DFT results

Task: estimate the r2SCAN meta-GGA result for Cr3Pt (Pm-3n).
Answer: calculated density 10.45 g/cc, energy relative to competing phases 93 meV atom⁻¹, cohesion energy 4.18 eV per atom and density of states at the Fermi energy 0.59 per eV per atom

Q: What does r²SCAN+D4 give for CdB7N7 (No. 174)?
A: The calculated density is 1.89 g/cc.